With r2SCAN meta-GGA, we obtain for V_N near the interfaces of Si3N4 on polar-terminated GaN (interface 1: Ga-polar GaN(0001) against Si3N4, site 1.4 Å into GaN with 4 Ga neighbours) (remark: one site in one model; the same calculation in HSE06 missed its lab check) a (+1/0) charge transition level above the VBM of GaN of 2.36 eV. With HISS, we obtain for a near-interface H interstitial at Al2O3 on GaN(0001) (GaN side of interface 1 ((0001) Ga face, adjoining Al2O3), distance 1.3 Å, bonded neighbors 1 N for charge +1 and 1 Ga for charge -1) (remark: one site in one model; a metastable level in HSE06; the H stays a proton, with its electrons on the stack's own atoms; the same calculation in HSE06 missed its lab check) a (+1/0) charge transition level above the VBM of GaN of 3.58 eV. Calculations on V_N near the interfaces of SiO2 on polar-terminated GaN (SiO2/GaN interface 1, gallium-polar (0001) orientation of the GaN, 1.3 Å into the GaN) with HSE06 hybrid DFT (remark: one site in one model; one charge is only metastable; the defect moves or rebonds away from this site; includes a wider rearrangement of the stack; this method missed its lab check) yield a (-1/-2) charge transition level above the VBM of GaN of 4.34 eV and a (-1/-3) charge transition level above the VBM of GaN of 4.28 eV. With r2SCAN meta-GGA, we obtain for a near-interface H interstitial at coherently strained Al0.25Ga0.75N on GaN(0001) (0.1 Å into the Al0.25Ga0.75N from interface 2, the N face, (000-1), of GaN against Al0.25Ga0.75N, bonded to 1 Ga + 1 N at charge +1, bonded to 1 Al + 2 Ga at charge -1) (remark: one site in one model; one charge is only metastable; its depth differs with its charge; the same calculation in HSE06 missed its lab check) a (+1/0) charge transition level above the VBM of GaN of 2.93 eV. Calculations on interstitial H near the interface of pseudomorphic Al0.5Ga0.5N on GaN(0001) (5.3 Å into the GaN from interface 1, the Ga face, (0001), of GaN against Al0.5Ga0.5N, bonded to 1 N at charge +1, bonded to 3 Ga at charge -1) with TASK (remark: one site in one model; one charge is only metastable; the same calculation in HSE06 missed its lab check) yield a (+1/0) charge transition level above the VBM of GaN of 3.47 eV. With r2SCAN meta-GGA, we obtain for an N dangling bond (backed by three Ga) near the interface of Al2SiO5 on GaN(0001) (1.2 Å into the GaN from interface 2, the N face, (000-1), of GaN against Al2SiO5) (remark: one site in one model; the same calculation in HSE06 failed its lab check on Si and SiC) a (+1/0) charge transition level above the VBM of GaN of 0.30 eV and a (0/-1) charge transition level above the VBM of GaN of 1.13 eV.